formula & symmetry & system & theory & remark & result \\
\hline
Au$_{2}$GeSb (11$\bar{2}$0) surface & R$\bar{3}$m, rhombohedral & 5.9 Å thick layer & HSE & - & density of electronic states g(E) within roughly 0.2 eV on either side of the Fermi level 0.460 states/eV per atom \\
rock-salt silver monobromide & - & neutral V$_{\mathrm{Ag}}$, Br-rich limit, 32-atom supercell & optB88-vdW & doubtful: it includes the strain energy of another functional's geometry & defect formation energy -0.7 eV \\
AsSe2 & C2/m & sheet, 1 layer & rVV10 & - & energy of cleavage 0.4 J m-2 \\
MgY2Ga2 & P4/mbm & (100) surface, 11.0 Å film & r²SCAN & - & surface formation energy 1.4 J m-2 \\